Calculated properties

Calculations on Na on Hf's site in monoclinic HfO2 in P21/c (charge -2, spin 1/2, about C1 symmetry, nucleus: Hf with 7 O at 2.05 to 2.23 Å, 3.16 Å from the atom with the most spin) with r2SCAN on HSE06 geometries (remark: this charge is never the stable one) yield a site spin magnetisation (Voronoi-cell integration) of -0.003 electrons.
With r2SCAN + transition-state theory, we obtain for O-site vacancy in amorphous quaternary In–Ga–Zn–O, In:Ga:Zn = 3:2:1 (structure 7, 174 atoms per cell) (remark: a learned potential made the glass; not checked against measurements) a log10(D [cm²/s]) (q = +2, T = 100 °C) of -15.9, a log10(D [cm²/s]) (q = +2, T = 200 °C) of -12.9, a log10(D [cm²/s]) (q = +2, T = 300 °C) of -10.9 and a log10(D [cm²/s]) (q = +2, T = 400 °C) of -9.6.
With DFT-r2SCAN, we obtain for a Ga atom (bonded to 4 O; 3.79 Å from the defect) at an O vacancy (charge +2; the missing O was bonded to 1 In, 1 Ga and 2 Zn; nearest metals Ga at 2.0 Å, Zn at 2.1 Å, Zn at 2.6 Å, In at 2.7 Å and Zn at 3.2 Å) in a-In–Ga–Zn–O with cation ratio In:Ga:Zn = 1:1:4 (remark: such values missed their lab check; a learned potential made the glass; includes a lasting rearrangement of the glass) a gallium-71 quadrupolar coupling C_Q of 21.3 MHz and a η<sub>Q</sub> of 0.58.
With optB88-vdW on rev-vdW-DF2 geometries, we obtain for an ordered monolayer of the aminosilane C8H21NSi (O-H* + R-SiMe2(NMe2) → O-SiMe2R* + HNMe2, R = butyl) on α-quartz SiO<sub>2</sub>(0001) surface with a geminal silanol density of 9.7 nm⁻² (packing density 1.95 molecules/nm², 2 per supercell) (remark: not checked against measurements) an average reaction energy per adsorbate (uncoated surface and gas as reference, negative = favourable) of -1.07 eV.
With HSE06 (partly with r2SCAN force constants) + T-matrix and Boltzmann transport, we obtain for a manganese substitutional on magnesium in magnesium monoxide (charge q = 0, 2S = 5, n<sub>def</sub> = 1×10²⁰ cm⁻³) (remark: the same calculation in r2SCAN missed its lab check; leaves out scattering by the defect's spin or reorientation) a lattice thermal conductivity κ<sub>L</sub> at room temperature in the mass-only approximation for defect scattering of 48.0 W/(m K) and a LTC at room temperature with the defect modelled solely by changes in interatomic force constants of 53.1 W/(m K).
With r2SCAN+rVV10, we obtain for a single Au adatom on suspended graphene with a Stone–Wales (55-77) defect (as adsorbed) (remark: this method missed its lab check; the atom heals the defect) a perpendicular distance from the mid-plane of the sheet of 2.43 angstrom.
With a collision-limit estimate on PBE0-D3(BJ), we obtain for the gas-phase reaction MoF3(OH)2 → MoF2(OH)2 + F (remark: not checked against measurements) a log10 of an upper bound on the high-pressure rate constant in s⁻¹ at 200 °C of -28.5, a log10 of an upper bound on the high-pressure rate constant in s⁻¹ at 300 °C of -20.5 and a log10 of an upper bound on the high-pressure rate constant in s⁻¹ at 400 °C of -14.8.
With DFT-HSE06, we obtain for interstitial H near the interfaces of the Si(001)/SiO<sub>2</sub>/ZrO<sub>2</sub> stack (1.0 Å into the Si from interface 1, the upper (001) face of Si against SiO2, bonded to 2 Si at charge +1, bonded to 1 Zr at charge -1) (remark: one site in one model; one charge is only metastable; a lower state of another sort isn't counted; its depth differs with its charge; this method missed its lab check; includes rebonding) a mass-weighted atomic displacement on charge capture or emission, ΔQ (0/-1) of 10.5 amu^½ Å.
With HSE06 on r2SCAN geometries, we obtain for an In atom (with a share of the trapped electrons; neighbours O at 2.12, 2.32, 2.37, 2.42 and 2.51 Å; nearest metal In at 2.93 Å; 1.87 Å from the defect) at an O vacancy holding one H (charge -1; as H on metal; the missing O was bonded to 3 In; nearest metals In at 1.7 Å, In at 1.9 Å, In at 2.4 Å, Ga at 3.4 Å and In at 3.4 Å) in amorphous In-Ga oxide (In:Ga = 1:1) (remark: such values missed their lab check, which had only other elements; a learned potential made the glass; metals trap two of the electrons, and in HSE06 such forms are almost never as stable as charge +1) a ¹¹⁵In nuclear quadrupole coupling constant (C_Q) of -311 MHz and a η<sub>Q</sub> of 0.29.
Calculations on a surface Mo atom (bonded to 10 Mo, and to O of the adsorbate; 0.1 Å above the adsorbate-free surface's top heavy atom; one of 2 alike) beside intact adsorbed tricarbonyl(1,3-cyclohexadiene)ruthenium on bare Mo(110) (coverage 0.89 per nm²) with r2SCAN ΔSCF on r2SCAN+rVV10 geometries (remark: its lab check passed, but had no case like this) yield a binding energy of the Mo 3d5/2 photoemission line (zero at the Fermi level, calibrated using one measured line) of 227.85 eV, a Mo 3d5/2 BE shift from the substrate signal of -0.04 eV, an initial-state Mo 3d5/2 chemical shift referenced to the substrate signal of 0.10 eV and a final-state component of the Mo 3d5/2 CLS (referenced to the substrate line) of -0.14 eV.
With ωB97M-V//ωB97X-D3(BJ), we obtain for the gas-phase ligand exchange WH2Cp2 + AlH3 → WH3Cp + AlH2Cp an Eckart tunneling coefficient of the highest-lying TS along the singlet reaction path at 100 °C of 1, an Eckart tunneling coefficient of the highest-lying TS along the singlet reaction path at 200 °C of 1, an Eckart tunneling coefficient of the highest-lying TS along the singlet reaction path at 300 °C of 1 and an Eckart tunneling coefficient of the highest-lying TS along the singlet reaction path at 400 °C of 1.
With harmonic transition-state theory on rev-vdW-DF2, we obtain for the reaction CHCHCHCHCCHC* → CCHCHCHCCHC* + H* on Ir(111) (remark: this method missed its lab check on barriers) a log10 of the rate constant of the forward reaction in s⁻¹ at 200 °C of 8.5, a log10 of the rate constant of the forward reaction in s⁻¹ at 300 °C of 9.3, a log10 of the rate constant of the forward reaction in s⁻¹ at 400 °C of 9.9 and a log10 of the reverse reaction rate per site in s⁻¹ at unit coverages and 300 °C of 7.1.
With unimolecular rate theory on ωB97M(2)//PBE0-D3(BJ), we obtain for gaseous SiI3CH3 (partial pressure 10 Pa in 100 Pa of N<sub>2</sub>) (remark: the same calculation in ωB97M-V missed its lab check on main-group rates) a log10 of the upper-bound overall first-order rate of one-step unimolecular decomposition in s⁻¹ at 100 °C of -24.4, a log10 of the upper-bound overall first-order rate of one-step unimolecular decomposition in s⁻¹ at 200 °C of -15.5, a log10 of the upper-bound overall first-order rate of one-step unimolecular decomposition in s⁻¹ at 300 °C of -9.8, a log10 of the upper-bound overall first-order rate of one-step unimolecular decomposition in s⁻¹ at 400 °C of -5.8 and a lower-limit temperature for total one-step unimolecular decomposition at 0.01 s⁻¹ of 545 °C.
With ωB97M-V//ωB97X-D3(BJ), we obtain for the gas-phase dissociation Ni(MeCp)F⁻ → Ni(MeCp) + F⁻ (remark: not checked against measurements; the double hybrid and the other functionals disagree) a reaction energy for dissociation at 0 K of 3.01 eV.
With RPBE + harmonic transition-state theory on rescaled r2SCAN geometries and vibrations, we obtain for O<sub>i</sub> migration in iridium monosilicide in Pnma (parallel to [010] (fastest direction), O<sub>2</sub> pressure of 1 bar, dilute-solution approximation, ignoring compound precipitation) (remark: not checked against measurements; one hop wasn't confirmed by a DFT saddle, so a barrier may be higher) a common logarithm of the permeability coefficient in atoms per metre per second at 100 °C of 6.5, a common logarithm of the permeability coefficient in atoms per metre per second at 400 °C of 11.3 and a common logarithm of the permeability coefficient in atoms per metre per second at 800 °C of 13.5.
With r2SCAN+rVV10//rev-vdW-DF2, we obtain for AlFI<sub>3</sub>* → AlI<sub>3</sub>* + F* on the Al-terminated Al<sub>3</sub>Ti(110) surface (remark: the same calculation in rev-vdW-DF2 missed its lab check; the path may rise further; only an estimate, as no saddle converged; further bonds break past the saddle) an E<sub>TS</sub> − E<sub>IS</sub>, with the adsorbed reactant as initial state of 0.98 eV.
With transition-state theory on optB88-vdW//r2SCAN+rVV10, we obtain for the reaction OH* + BuPO3H2 → O2P(OH)Bu* + H2O (BuPO3H2 = butylphosphonic acid) on amorphous Al<sub>2</sub>O<sub>3</sub> with 7.2×10¹⁴ OH/cm² (1.11 nm² slab cell, gas phase at 10 Pa) (remark: r2SCAN+rVV10 missed its lab check on sticking probabilities; no saddle was found; one patch of a glass that a learned potential made; other bonds change too; the path is probably at a poor site; the slab has a lower form; with estimated vibrations) a log10 of net reaction events per site per second at 150 °C, disregarding competing reactions of -7.1, a log10 of net reaction events per site per second at 250 °C, disregarding competing reactions of -2.5, a log10 of net reaction events per site per second at 350 °C, disregarding competing reactions of 0.7 and a log10 of net reaction events per site per second at 450 °C, disregarding competing reactions of 2.7.
Calculations on gaseous MoCp(OMe)2⁺ (singlet, cation of: (cyclopentadienyl)dimethoxomolybdenum) with ωB97X-D3(BJ) yield a ZPE of 4.656 eV.
With DFT-HSE06, we obtain for interstitial H near the interface of amorphous SiO<sub>2</sub> on amorphous InGaZnO<sub>4</sub> (model 2) (within amorphous SiO<sub>2</sub>, 0.4 Å off interface 2, attached to 1 O in charge state q = +1, to 1 Zn in charge state q = -1) (remark: one site in one model; one charge is only metastable; the H stays a proton, with its electrons on the stack's own atoms; its depth differs with its charge; this method missed its lab check) a (+1/0) charge transition level above the a-InGaZnO<sub>4</sub> VBM of 4.62 eV, a (+1/0) charge transition level below the CBM of amorphous InGaZnO<sub>4</sub> of -2.00 eV, a (+1/0) charge transition level above the a-SiO<sub>2</sub> VBM of 5.37 eV and a (+1/0) charge transition level below the CBM of amorphous SiO<sub>2</sub> of 2.10 eV.
Calculations on an O vacancy with extra NH, near the a-Al<sub>2</sub>O<sub>3</sub>/a-InGaZnO<sub>4</sub> interface (z = 0.2 Å into amorphous InGaZnO<sub>4</sub>, with z = 0 at interface 1) with DFT-HSE06 (remark: one site in one model; a lower structure may be missing; the passivant doesn't stay bonded at the defect; includes a wider rearrangement of the stack; not checked against measurements) yield a passivation reaction energy (exothermic negative), chemical potentials from N<sub>2</sub> and H<sub>2</sub> molecules, Fermi level at midgap of amorphous InGaZnO<sub>4</sub> of 0.30 eV and a passivation reaction energy (negative if exothermic) from NH<sub>3</sub>, releasing H<sub>2</sub>, Fermi level at mid-gap of amorphous InGaZnO<sub>4</sub> of 1.41 eV.
Calculations on the gas-phase diatomic MnO dissociating to Mn + O with PBE0-D3(BJ)//ωB97X-D3(BJ) (remark: not checked against measurements) yield a BDE at 0 K of 3.97 eV.
With optB88-vdW//rev-vdW-DF2, we obtain for Ti(C<sub>6</sub>H<sub>6</sub>)<sub>2</sub>/C54-TiSi<sub>2</sub>(111) (Si-terminated) (remark: the same calculation in rev-vdW-DF2 missed its lab check on binding energies) a harmonic free energy of adsorption at 10 Pa and 200 °C of 0.21 eV, a harmonic free energy of adsorption at 10 Pa and 300 °C of 0.48 eV and a harmonic free energy of adsorption at 10 Pa and 400 °C of 0.74 eV.
Calculations on the electron-induced dipolar dissociation of gaseous Al(SiCl<sub>3</sub>)Cl<sub>2</sub> into Cl⁻ and Al(SiCl<sub>3</sub>)Cl⁺ with CCSD(T)//ωB97X-D3(BJ) (remark: not checked against measurements) yield a thermochemical threshold at 0 K of 8.61 eV.
Calculations on substitutional N_O in the a-HfO<sub>2</sub>-based stack between W(110) electrodes, O excess 6.2 nm⁻² (in amorphous HfO<sub>2</sub>, 9.4 Å from the outermost electrode layer at interface 1, site with 4 Hf nearest neighbours, areal density 8.8×10¹³ cm⁻²) with DFT-HSE06 (remark: one site in one model; includes a wider rearrangement of the stack; not checked against measurements) yield a formation energy at the Fermi energy of the electrode, using N<sub>2</sub> and O<sub>2</sub> molecules as chemical potential references of 2.75 eV.
With PBEsol ΔSCF on r2SCAN geometries, we obtain for an added Y atom (bonded to 7 O at 2.10 to 2.67 Å and 1 N at 2.87 Å; 2.8 Å into the monoclinic HfO2(010) from the electrode's outer plane) at Y on Hf's site (2.8 Å into the monoclinic HfO2(010) from the electrode's outer plane) in a stack of monoclinic HfO2(010) between TiN(001) electrodes (remark: atoms' shifts narrowly missed their lab check; one small model of the interface; the stack has a lower, rebuilt form; the oxide's binding energies are probably too high) an Y 3d core-level shift relative to the free YF<sub>3</sub> molecule (solid BE from E<sub>F</sub>, molecular BE from E<sub>vac</sub>) of -8.29 eV.
With PBE0-D3(BJ)//ωB97X-D3(BJ), we obtain for gaseous SnMeCl (name: chloro(methyl)tin) (remark: not checked against measurements) a vertical ionization potential of 8.70 eV, an IP_ad of 8.43 eV, an electron affinity (vertical) of 1.05 eV, an adiabatic EA of 1.21 eV and an anion VDE of 1.29 eV.
With rev-vdW-DF2//r2SCAN+rVV10, we obtain for the reaction SiH4(g) → SiH3* + H* (dissociative adsorption; SiH3 goes to the As atom and H to the Ga atom) at the two atoms of one dimer (bare Ga and bare As) on clean GaAs(001)-c(4×4)α surface (central member of a block of dimers, supercell area 1.28 nm²) (remark: r2SCAN+rVV10 missed its lab check on barriers) an E<sub>a</sub> (relative to the adsorbed state) of 1.09 eV, an energy of the transition state above the separated reactants of 0.82 eV, a reverse activation barrier E<sub>a</sub>(rev) of 1.16 eV and a ΔE‡_overall, largest rise from any state to a subsequent one of 1.09 eV.
Calculations on an In atom (bonded to 6 O at 2.10 to 2.40 Å) in a-In–Ga–Zn–O with cation ratio In:Ga:Zn = 1:3:2 (defect-free, melt-quenched sample 3) with HSE06 on r2SCAN geometries (remark: such values missed their lab check, which had only other elements; a learned potential made the glass) yield a ¹¹⁵In nuclear quadrupole coupling constant (C_Q) of -186 MHz.
With r2SCAN-D4//ωB97X-D3(BJ), we obtain for the gas-phase dissociative electron attachment e⁻ + SiHMe(OEt) → SiHMe⁻ + OEt (remark: not checked against measurements; a structure keeps a stray imaginary mode) a thermochemical threshold at 0 K of 2.89 eV.
With r2SCAN+rVV10//rev-vdW-DF2, we obtain for splitting of BHOC(CH<sub>3</sub>)(CHC(CH<sub>3</sub>)(O))* on Cu(111) into co-product adsorbates acetylacetonate (acac*) and BH* (acac: acetylacetonate) (remark: not checked against measurements) a reaction energy with each species adsorbed separately of 0.65 eV.
With rev-vdW-DF2, we obtain for the reaction Mo(NH)Br* → MoNBr* + H* on Mo/N-terminated β-Mo2N(001) (remark: this method puts whole depositions too far uphill) a reaction energy with each species adsorbed separately of -0.01 eV.
With r2SCAN ΔSCF on HSE06 geometries, we obtain for a Si atom (bonded to 1 O at 1.66 Å and 2 Si at 2.30 to 2.34 Å; 1.4 Å from the defect's centre; 0.9 Å into the Si from the interface) at an O vacancy (charge 0; 0.3 Å into the Si from the interface) in a stack of SiO2 on Si(001) under 1.5% biaxial tension (remark: atoms' shifts narrowly missed their lab check; one small model of the interface; the frozen core made Si's shifts 12% too large in test molecules) a Si 2p core-level shift (CLS) referenced to the same atom in the defect-free cell of -0.66 eV.